Simulation summary

* reaction Hf(CH3)2Cp2* → Hf(cyclo[CCHCHCHCH])(CH3)2(Cp)* + H* on Si-terminated HfSi(210) (axes b < c < a): harmonic transition-state theory on rev-vdW-DF2 (remark: this method missed its lab check on barriers) log10 of the forward rate constant in s⁻¹ at 200 °C 4.0, log10 of the forward rate constant in s⁻¹ at 300 °C 5.6, log10 of the forward rate constant in s⁻¹ at 400 °C 6.7, log10 of the probability of reaction per surface impingement from the gas at 300 °C -1.8
* Cu(hfac)(vtms) adsorbed on Al/Cu-terminated η2-CuAl(001) (axes b < c < a), hfac: hexafluoroacetylacetonate, vtms: vinyltrimethylsilane, SiC5H12: detailed balance with unit sticking on RPBE//rev-vdW-DF2 (remark: the same calculation in rev-vdW-DF2 missed its lab check on binding energies) base-10 logarithm of the desorption rate constant in s⁻¹ at 200 °C 6.0, base-10 logarithm of the desorption rate constant in s⁻¹ at 300 °C 8.3, base-10 logarithm of the desorption rate constant in s⁻¹ at 400 °C 9.8
* amorphous SiO$_2$ surface carrying 4.1 × 10¹⁴ OH/cm², band of the bend of OH bonded to Si (mixed with the Si-O stretch of OH bonded to Si; the lower in wavenumber of 2 such; one mode per cell) at the reacting site before the step O-SiHCl2* + H2O → O-SiHCl(OH)* + HCl (earlier: SiHCl3 binds at O-H and loses Cl as HCl), cell covering 1.5 square nanometres: GGA-PBEsol (remark: not checked against measurements; one small patch, and a learned potential made the glass) out-of-plane IR intensity per cell 98 km/mol
* the reaction SiH2Cl2* → SiH2Cl* + Cl* on Si-terminated NbSi2(10-12) precovered with 6.5 Br per nm², 1.53 nm² cell: r²SCAN+rVV10//rev-vdW-DF2 (remark: the same calculation in rev-vdW-DF2 missed its lab check on clean surfaces' barriers; the surface itself rearranges; the layer rearranges into a higher form than its reference, and a lower one may exist; only an estimate, as no saddle converged; it binds differently on the clean surface) change in apparent activation energy relative to the clean surface, both measured from the gas phase 1.76 eV
* Al(CH$_3$)$_3$* → Al(CH$_3$)$_2$* + CH$_3$* on Mo(321) precovered with 5.4 Al atoms/nm², 1.11 nm² of surface per periodic cell: rev-vdW-DF2 (remark: this method missed its lab check on clean surfaces' barriers; the barrier may be too low, as DFT didn't follow the whole path; the clean surface's value is doubtful) change in apparent activation energy relative to the clean surface, both measured from the gas phase 0.86 eV
* clean NiSi(010) surface (indexed in Pnma with b as the shortest axis), surface Si atom (bonded to 4 Ni and Si, and to Sn of the adsorbate; 0.1 Å above the adsorbate-free surface's top heavy atom) beside intact adsorbed Sn(NMe2)4, surface coverage 0.44 nm⁻²: r²SCAN ΔSCF on r²SCAN+rVV10 geometries (remark: its lab check passed, but had no case like this; the thin slab distorts; the surface is metastable, as it has a lower form; at best metastable, as a reacted form is lower) BE(Si 2p3/2) relative to the Fermi edge with single-line experimental calibration 98.99 eV, Si 2p3/2 core-level shift with respect to the substrate line -0.58 eV, initial-state contribution to the Si 2p3/2 core-level shift relative to the substrate peak -0.35 eV, Si 2p3/2 final-state shift vs. the substrate line -0.23 eV
* rutile stannic oxide (No. 136), N–Zn complex (N$_{O}$–Zn$_{Sn}$), charge +2, spin 1/2, about C1 symmetry, nucleus: Sn with 6 O at 1.99 to 2.26 Å, 3.17 Å from the atom with the most spin: PBEsol on HSE06 geometries (remark: the isotropic part lacks core polarization) isotropic ¹¹⁹Sn hyperfine coupling constant A$_{iso}$ -344 MHz, anisotropic ¹¹⁹Sn hyperfine coupling constant b (A∥ = a + 2b) -19.2 MHz
* monoclinic zirconium oxide, substitutional Ni impurity at the Zr site, overall spin moment 1 μB when the defect charge is -1, 2 μB when it is -2: HSE generalised configuration coordinate offset ΔQ between the -1 and -2 charge states 2.17 amu^½ Å, maximum ionic displacement between the -1 and -2 charge states 0.24 Å